formula & symmetry & case & theory & remark & result \\
\hline
ordered BaZr$_{0.5}$Ti$_{0.5}$O$_3$ & P4mm & starting from the monoclinic Cm structure & rigid-ion Morse (force field) & doubtful: this method may have relaxed the cell to another structure than the given one & cell volume per atom 13.8 Å³ per atom \\
Ga2Al2Se3S & P3m1 & at 6 GPa & PBE+D3(BJ) & without LO-TO splitting & highest optical phonon frequency at Γ 503 cm^-1 \\
Nb5 Ti2 & C2/m & - & MACE-MPA-0 (machine-learned potential) & without LO-TO splitting & highest optical phonon frequency at Γ 173 cm^-1 \\
Bi1 Ge2 Sb1 Te5 & P1 & P1 chemical order, 44% hetero-pairs & DFT (PBEsol) & - & E$_f$ -0.08 eV atom⁻¹ \\